{"compound": "SrCaCd4Bi4", "space_group": "P2/m", "system": "+3% biaxial strain in the (001) plane", "method": "PET-MAD-S 1.6 (machine-learned potential)", "strain energy [meV atom⁻¹]": 11.45, "mean in-plane stress (negative in compression) [GPa]": 1.838}
{"compound": "PbSiGe2", "space_group": "R3m", "system": "+2.4% uniaxial deformation along [0001], cell otherwise fixed", "method": "PBE", "density of electronic states g(E) within roughly 0.2 eV on either side of the Fermi level [states/eV per atom]": 0.169, "mean magnitude of the group velocity on the Fermi surface [10⁵ m/s]": 6.466, "strain energy [meV atom⁻¹]": 4.511, "tension-positive uniaxial stress [GPa]": 2.139}
{"compound": "LaLuO3", "space_group": "P3m1", "system": "under an applied pressure of 8 GPa", "method": "PBE", "static dielectric constant ε_0": 19, "lab value": "LaLuO3 (perovskite, Pnma) at ambient pressure: static permittivity 22 (single crystal)"}
{"compound": "monoclinic NiP2", "system": "under biaxial strain of +1.6% in the (100) plane", "method": "LDA", "remark": "doubtful: the k-points may have missed a band edge, or a crossing of bands", "calculated lowest direct bandgap [eV]": 0.237, "lab value": "unstrained NiP2 (C2/c): optical gap 0.73 eV (300 K, direct)"}